## CaCuSb (space group P63/mmc), O on Sb's site, in the growth that favours it most
r²SCAN with HSE06 band edges results
formation energy with Fermi level in mid gap: 2.49 eV

## tetragonal AgMg<sub>2</sub>GaTe<sub>4</sub> (space group I-42m), Li-on-Mg substitution, at the allowed chemical potentials that minimize its formation energy
r²SCAN+rVV10 with HSE06 band edges results
remark: further charges may be stable
formation energy with Fermi level in mid gap: 0.06 eV

## NaP15 (space group P-1), As on P's site, site 2i at 0.11 0.91 0.35, in the growth that favours it most
r²SCAN+rVV10 with HSE06 band edges results
formation energy with Fermi level in mid gap: 0.04 eV

## tetragonal β-bismuth sesquioxide, H interstitial, at the allowed chemical potentials that minimize its formation energy
r²SCAN with HSE06 band edges results
formation energy with Fermi level in mid gap: -0.46 eV

## InAl2As3 (space group Cc), Tm on In's site, in the growth that favours it most
r²SCAN+rVV10 with HSE06 band edges results
formation energy with Fermi level in mid gap: 1.89 eV

## cubic Zn<sub>4</sub>P<sub>6</sub>ON<sub>12</sub> (space group I-43m), N-site vacancy, equilibrated with the crystal's decomposition phases
r²SCAN with HSE06 band edges results
remark: further charges may be stable
formation energy with Fermi level in mid gap: 2.32 eV

## BeZnSn2As4 (space group I-4), Li on Be's site, in the growth that favours it most
r²SCAN with HSE06 band edges results
formation energy with Fermi level in mid gap: 0.33 eV

## monoclinic silver antimony disulfide (space group C2/c), antisite S on the Sb sublattice, at the allowed chemical potentials that minimize its formation energy
r²SCAN with HSE06 band edges results
formation energy with Fermi level in mid gap: 0.87 eV

## cubic K<sub>4</sub>GeSe<sub>4</sub> (space group P-43n), Cr-on-Ge substitution, 2a site (0, 0, 0), most favorable growth conditions for the defect
r²SCAN+rVV10 with HSE06 band edges results
formation energy with Fermi level in mid gap: 0.03 eV

## BaZn3V2O8(OH)2 (space group R-3m), Li on Zn's site, in the growth that favours it most
r²SCAN with HSE06 band edges results
remark: further charges may be stable; By its imaginary polar vibration the perfect crystal would distort at 0 K, and these numbers are for the undistorted form
formation energy with Fermi level in mid gap: 0.07 eV

## orthorhombic Sr<sub>2</sub>YAlTe<sub>5</sub> (space group Cmc2<sub>1</sub>), H interstitial, at the allowed chemical potentials that minimize its formation energy
r²SCAN+rVV10 with HSE06 band edges results
formation energy with Fermi level in mid gap: 1.57 eV

## orthorhombic La<sub>4</sub>Bi<sub>2</sub>S<sub>9</sub> (space group Pnma), Ho-on-La substitution, growth environment most conducive to this defect, lattice site 4c (0.05, 0.25, 0.24)
r²SCAN+rVV10 with HSE06 band edges results
formation energy with Fermi level in mid gap: 0.43 eV